Simulation summary

La₈Zn intermetallic in I4/mmm, (110) facet, film 7.5 angstroms in thickness
functional: vdW-DF
density of states within about 0.2 eV of the Fermi level: 1.500 states/eV per atom

Ga₃Bi intermetallic in P6₃/mmc, (101̄0) facet, film 11.4 angstroms in thickness
functional: r2SCAN meta-GGA
calculated band gap: 0.00 eV

Hf₂NbGa intermetallic, (110)-oriented slab, film thickness ~7 Å
functional: DFT-LDA
density of states within about 0.2 eV of the Fermi level: 1.054 states/eV per atom

Sr2AlGeP in P21/m
functional: PET-OMAD-S (machine-learned potential)
shear modulus (Hill average): 19.65 GPa
Young's modulus (Hill average): 49.35 GPa
Poisson's ratio (Hill average): 0.255
longitudinal speed of sound in a polycrystal: 4.043 km/s
transverse speed of sound in a polycrystal: 2.317 km/s
elastic Debye temperature: 253.1 K

V₂Ir₃Zn intermetallic in P4/mmm, Cu_Zn defect, 1/4 substitution
functional: DFT-LDA
remark: doubtful: it includes the strain energy of another functional's geometry
substitution energy: 0.85 eV

Ga₄In₂Te₃S₃, Bi_Te defect (next to 3 Ga) in a sheet, 1/9 substitution
functional: HSE06 hybrid DFT
calculated widest gap near the Fermi level: 1.423 eV
calculated gap between filled and empty levels: 0.000 eV

HfNb2VN4 in P3m1
functional: PET-OMat-S (machine-learned potential)
bulk modulus: 293 GPa

Pt₄Ta₄Si₃Ge in Pm
functional: HISS+SOC
calculated band gap: 0.00 eV

WAl₅ intermetallic in P6₃22, Pd_Al defect (site 3 of 3), 1/30 substitution
functional: HSE12s
remark: doubtful: the average over energy may be far from the value at the Fermi level itself, and can even change the other way
density of states within about 0.4 eV of the Fermi level: 0.173 states/eV per atom

Sr₂IrZn intermetallic in R3m, (112̄0) facet, film 15.1 angstroms in thickness
functional: MACE-MPA-0 (machine-learned potential)
surface energy: 0.61 J/m2

Bi₃SbSe₆(010) slab in P2₁/m, film 8.2 angstroms in thickness
functional: MACE-MPA-0 (machine-learned potential)
surface energy: 0.21 J/m2

IrLa₆P₂Se₃ in P1̄, neutral Hᵢ defect, 36 atoms per supercell
functional: r2SCAN meta-GGA
density of states within about 0.4 eV of the Fermi level: 0.488 states/eV per atom

CaZrIr₂ intermetallic in P4/mmm
functional: HSE03
density of states within about 0.2 eV of the Fermi level: 0.316 states/eV per atom
mean Fermi velocity: 6.702 10⁵ m/s

Ga₂S₂Te, As_Te defect in a sheet, 1/12 substitution
functional: r2SCAN meta-GGA
density of states within about 0.4 eV of the Fermi level: 0.195 states/eV per atom

Fe4Al3B2 in P4/mmm, Co substituting for Fe (14-fold site), 1 in 16
functional: r2SCAN meta-GGA
density of states within about 0.4 eV of the Fermi level: 0.341 states/eV per atom

Cu₂TeCl₆, neutral V_Te defect in a sheet, 36 atoms per supercell, pure elements as reference
functional: r2SCAN meta-GGA
formation energy: 0.14 eV